Simulation summary

r2SCAN+rVV10 run on P63/mmc AlTi4N3(0001) on Pm-3n Cr3Si(111) finished: work of separation per unit area = 4.90 J m-2, minimum interfacial distance = 2.38 Å, Φ(AlTi4N3) − Φ(Cr3Si) = 0.717 eV
r2SCAN+rVV10 with HSE06 band edges run on R-3c AlF3(01-12) on P63mc ZnO(10-10) finished: valence-band edge of AlF3 above that of ZnO = -4.75 eV, conduction-band edge of AlF3 above that of ZnO = 3.47 eV
r2SCAN+rVV10 run on HoMg(110)/BaGeF6(11-20) finished: minimum interfacial distance = 2.00 Å, dipole potential step across the interface = 0.548 eV
r2SCAN run on a-ZrO2/Ru3Ag interface (remark: a learned potential made the glass; this method failed a lab check: effective work function on HfO₂) finished: effective work function of the metal on the dielectric = 4.19 eV
r2SCAN+rVV10 run on ZrSiS(001)/Ni(100) finished: work of separation per unit area = 2.47 J m-2, minimum interfacial distance = 2.28 Å, Φ(ZrSiS) − Φ(Ni) = -0.278 eV
r2SCAN+rVV10 run on PbSe(111)/trigonal Si3N4(10-10) finished: work of separation per unit area = 1.60 J m-2, minimum interfacial distance = 2.22 Å, dipole potential step across the interface = -1.21 eV
r2SCAN+rVV10 run on hexagonal GaN(11-20)/BiO2(100) finished: work of separation per unit area = 1.02 J m-2, minimum interfacial distance = 2.00 Å, dipole potential step across the interface = 1.64 eV
r2SCAN run on Sr3PdBi2 [Pnma] finished: bulk modulus = 36 GPa